Crystal; Symmetry; Case; Theory; Remark; Formation energy E_f [eV]
hafnium indium carbide MAX phase; -; neutral hafnium monovacancy (V_Hf), 32-atom cell, chemical potentials of the pure elements; PET-MAD-S 1.6 (machine-learned potential); -; 4.27
Al3PAs2; P3m1, No. 156; neutral phosphorus antisite on the aluminum site (P_Al) (next to 3 As and 1 P), biaxial ε_∥ = +1.2% in (0001) ({111} in cubic indices), 24 atoms/cell, μ_i from the pure elements; PBEsol; -; 2.38
w-boron nitride; P6_3mc, No. 186; neutral lithium interstitial (Li_i), (0001) biaxial strain ε = +1.5%, 48-atom cell, B-rich limit; MACE-MPA-0 (machine-learned potential); -; 4.57
Pd2Rh; P-3m1, No. 164; neutral rhodium antisite on the palladium site (Rh_Pd), supercell size: 27 atoms, chemical potential limit: Pd-rich; PBE; -; -0.09
Ge3Si7; Imm2, No. 44; neutral germanium antisite on the silicon site (Ge_Si) (site 4 of 4), supercell size: 30 atoms, chemical potential limit: Si-rich; PBE+rVV10L; doubtful: it includes the strain energy of another functional's geometry; -0.05
Ni2SrAs2; I4/mmm, No. 139; neutral nickel monovacancy (V_Ni), +1.2% biaxial strain in the (001) plane of the ordered structure, 25-atom supercell, referenced to the pure elements; SevenNet-l3i5 (machine-learned potential); -; 0.65
CuPt-ordered GaInSb2; R3m, No. 160; neutral antimony monovacancy (V_Sb) (next to 1 Ga and 3 In), 28-atom cell, chemical potentials of the pure elements; PBEsol; -; 1.82
InCu2ScO4; P2/m, No. 10; neutral indium antisite on the scandium site (In_Sc), 32-atom cell, chemical potentials of the pure elements; PBE; -; 4.87
C54 TiGe2; Fddd; neutral Ti vacancy, 36-atom cell, Ge-rich; PBEsol; -; 1.72
Ga4C3; R-3m; neutral C interstitial, 28-atom cell, Ga-rich; PET-MAD-S 1.6 (machine-learned potential); -; 2.62
ZnCdMgTe3; P3m1, No. 156; neutral cadmium antisite on the tellurium site (Cd_Te) (next to 3 Mg and 1 Zn), 24-atom cell, chemical potentials of the pure elements; r2SCAN; -; 4.44
Al4CuRu; I422, No. 97; neutral carbon interstitial (C_i), 24-atom cell, chemical potentials of the pure elements; MACE-MPA-0 (machine-learned potential); -; 1.23
TiSi (titanium monosilicide); Cmmm, No. 65; neutral titanium monovacancy (V_Ti), supercell size: 32 atoms, chemical potential limit: Ti-rich; PBE; -; 1.45
SnGe3Si2N8; Pm; neutral N vacancy (site 3 of 8), 42-atom cell, from the pure elements; LDA; doubtful: it includes the strain energy of another functional's geometry; 4.67
TiSrLiH6; F-43m, No. 216; neutral lithium monovacancy (V_Li), 36-atom cell, chemical potentials of the pure elements; PBEsol; -; 2.23
SnCoNb; I-4m2, No. 119; neutral cobalt monovacancy (V_Co), (001) biaxial strain ε = -1.5%, 24-atom cell, relative to the pure elements; PBEsol; -; 2.88
NaMgF3; Pnma; neutral F vacancy (4-fold site), 40-atom cell, from the pure elements; r2SCAN; -; 7.19
PbSnSSe; R3m; neutral S-on-Sn antisite, 28-atom cell, from the pure elements; PBE; doubtful: it includes the strain energy of another functional's geometry; 2.05
Ga4AsSb3; Amm2; neutral As vacancy, 32-atom cell, from the pure elements; PBE+D3(BJ); doubtful: it includes the strain energy of another functional's geometry; 2.95
MnS (manganous sulfide); R-3m, No. 166; neutral hydrogen interstitial (H_i), supercell size: 28 atoms, chemical potential limit: Mn-rich; r²SCAN+rVV10; doubtful: it includes the strain energy of another functional's geometry; 1.97
NiCoVSi3; R3m, No. 160; neutral silicon antisite on the cobalt site (Si_Co) (next to 7 Si and 1 V), 36-atom cell, chemical potentials of the pure elements; optB88-vdW; doubtful: it includes the strain energy of another functional's geometry; 2.85
Si6C5Ge; Pmm2, No. 25; neutral carbon monovacancy (V_C) (site 1 of 3), 48-atom cell, chemical potentials of the pure elements; r2SCAN; -; 3.78
In2GaP3; I-4m2; neutral Ga-on-In antisite, under -1% of biaxial strain in the (001) plane (on the ordered crystal's own axes), 30-atom cell, from the pure elements; PBEsol; -; -0.40
NbP (niobium monophosphide); I4_1md, No. 109; neutral native niobium interstitial (Nb_i), supercell size: 36 atoms, chemical potential limit: P-rich; PET-MAD-S 1.6 (machine-learned potential); -; 8.29
PbSiC2; R3m, No. 160; neutral silicon antisite on the lead site (Si_Pb), -1% biaxial strain in the (0001) plane of the ordered structure, 28-atom supercell, referenced to the pure elements; PET-OMAD-S (machine-learned potential); -; -3.90
ZnMgO2; P3m1, No. 156; neutral oxygen monovacancy (V_O) (next to 4 Mg), 32-atom cell, chemical potentials of the pure elements; LAK; doubtful: it includes the strain energy of another functional's geometry; 6.81
ZnCdGe2O6; R3, No. 146; neutral germanium monovacancy (V_Ge) (site 2 of 2), 40-atom cell, chemical potentials of the pure elements; PET-OMat-S (machine-learned potential); -; 9.22
Ga3InSe4; P3m1, No. 156; neutral native indium interstitial (In_i), (0001) biaxial strain ε = -1%, 32-atom cell, relative to the pure elements; PBE+D3(BJ); -; 1.98
Nb2HfCN2; P-3m1, No. 164; neutral niobium antisite on the hafnium site (Nb_Hf), 24-atom cell, chemical potentials of the pure elements; PET-MAD-S 1.6 (machine-learned potential); -; 2.02
In4P3N; P-43m, No. 215; neutral phosphorus antisite on the indium site (P_In), 32-atom cell, chemical potentials of the pure elements; PBE; -; 1.15
CrBe2; P6_3/mmc, No. 194; neutral beryllium antisite on the chromium site (Be_Cr), supercell size: 36 atoms, chemical potential limit: Be-rich; PBE; doubtful; 0.66
Hg2Cd4SSe5; P3m1, No. 156; neutral selenium antisite on the mercury site (Se_Hg) (next to 1 S and 3 Se), 36-atom cell, chemical potentials of the pure elements; PET-OMat-S (machine-learned potential); -; 1.48